Simulation summary

InGaZnO4 in the amorphous phase, O atom (bonded to 2 In and 1 Zn; 2.97 Å from the defect) at an O vacancy (charge 0; the missing O was bonded to 1 Ga and 3 Zn; nearest metals Zn at 1.7 Å, Zn at 1.8 Å, Ga at 1.8 Å, Zn at 2.6 Å and In at 3.4 Å) | DFT (r2SCAN) (remark: not checked against measurements; a learned potential made the glass; with the core hole its sign may differ) | initial-state O 1s binding-energy shift (relative to its element's mean in the defect-free film): -0.35 eV | initial-state O 1s binding-energy shift (relative to the same atom without the defect): 0.00 eV